{"compound": "Cu2O(100) representing native copper oxide (bridging OH density 5.6 nm⁻²) versus a-SiO2 (OH density 4.1 nm⁻²)", "system": "initial uptake of tricarbonyl(trimethylenemethane)ruthenium after the inhibitor trimethoxy(propyl)silane (100 Pa; a full layer wherever it stays), precursor pressure at the surface 10 Pa", "method": "transition-state theory on HSE06-D3(BJ)//r²SCAN+rVV10 (no better than guessing on published processes)", "remark": "r2SCAN+rVV10 missed its lab check on sticking probabilities; first steps on ideal surfaces, not a film's selectivity; one patch of a glass that a learned potential made; the limits are for a further step that takes 1 s or no time; the reference surface relaxed to a lower form; the slab has a lower form; this approach missed its lab check on selectivity; uptake on oxidised Cu may be too low", "lower limit of the base-10 logarithm of the rate of uptake on oxidised Cu relative to that on SiO2 at 150 °C": -7.8, "lower limit of the base-10 logarithm of the rate of uptake on oxidised Cu relative to that on SiO2 at 250 °C": -8.4, "lower limit of the base-10 logarithm of the rate of uptake on oxidised Cu relative to that on SiO2 at 350 °C": -7.6, "upper bound of the log10 uptake-rate ratio of oxidised Cu to SiO2 at 150 °C": -1.9, "upper bound of the log10 uptake-rate ratio of oxidised Cu to SiO2 at 250 °C": 0.8, "upper bound of the log10 uptake-rate ratio of oxidised Cu to SiO2 at 350 °C": 2.8}